First-principles data

the (10-11) Sr₆Rh₂Ag surface (space group P-31m) (9.5 Å slab) was studied in N12, where its DOS within ~0.2 eV of EF equals 0.613 states/eV per atom.

TiMo₂RuN₄ (space group P-3m1) was studied in r2SCAN+D3(BJ)-ATM, where its DOS within ~0.2 eV of EF equals 0.649 states/eV per atom.

Within r²SCAN, Ni3In (space group I4/mmm) (remark: doubtful: the average over energy may be far from the value at the Fermi level itself, and can even change the other way) is found to have a DOS within ~0.2 eV of EF of 1.359 states/eV per atom.

The (110) surface of PtGaAl4 (space group I41/amd) (10.5 Å film) was studied in HSE06, where its DOS within ~0.2 eV of EF equals 0.298 states/eV per atom.